DFT results

C₂₀H₃₀Li₂N₂O₁₂ [P1̄]
functional: r2SCAN+rVV10
energy of formation: -0.59 eV/atom

C₆H₄Cl₂N₂Ni [Pnma]
functional: r2SCAN+rVV10
energy of formation: -0.15 eV/atom

Cs₄Tl₃AgBr₈ [R3̄m]
functional: r2SCAN+rVV10
energy of formation: -1.37 eV/atom

HfZr3Sb2 [P-4m2]
functional: r²SCAN
energy of formation: -0.68 eV/atom

Sr₈Ga₂Al [C2/m]
functional: r²SCAN
energy of formation: -0.21 eV/atom

MgNiCo5O12 [P1]
functional: r2SCAN+U+rVV10
energy of formation: -1.12 eV/atom

ScPd₃Au₃ [R3̄]
functional: r²SCAN
energy of formation: -0.50 eV/atom

Ca₂TaPt₃Si₄ [P4̄m2]
functional: r²SCAN
energy of formation: -0.87 eV/atom

La₅PdSn₂ [Pbam]
functional: r²SCAN
energy of formation: -0.77 eV/atom

RbLuCdSe₃ [Cmcm]
functional: r2SCAN+rVV10
energy of formation: -1.53 eV/atom

Mg3Ag4Al4 [Immm]
functional: r²SCAN
energy of formation: -0.04 eV/atom

La12Ni5Zn [Immm]
functional: r²SCAN
energy of formation: -0.21 eV/atom

Cs2Li2PaS4 [C2/m]
functional: r2SCAN+rVV10
energy of formation: -1.72 eV/atom

K₂Ca(SeO₃)₂ [R3̄m]
functional: r²SCAN
energy of formation: -1.81 eV/atom

TlSr₂ScBr₈ [P2/m]
functional: r2SCAN+rVV10
energy of formation: -1.95 eV/atom

BaCaPd₄ [F4̄3m]
functional: r²SCAN
energy of formation: -0.64 eV/atom